- trigonal Cl₆CsHgSc (space group P312): PET-OMat-S (machine-learned potential) bulk elastic modulus 14 GPa
- tetragonal BaMn₄P₄Y (space group P4/mmm): DFT (LDA) (remark: doubtful) bulk elastic modulus 121 GPa
- rhombohedral Hf₂O₆SnSr (space group R3): DFT (r2SCAN) bulk elastic modulus 74 GPa
- rhombohedral Br₆In₂NaY (space group R3): DFT-PBEsol bulk elastic modulus 16 GPa
- orthorhombic IrMgSn₂ (space group Cmcm): PET-OMat-S (machine-learned potential) bulk elastic modulus 92 GPa
- Mn2FeGe3 (space group Cmmm): PET-OMat-S (machine-learned potential) bulk elastic modulus 134 GPa
- cubic Co₆TaTi (space group Fm3̄m): vdW-DF2 bulk elastic modulus 198 GPa
- Zr6WPd (space group I4/mmm): SevenNet-0 (machine-learned potential) bulk elastic modulus 103 GPa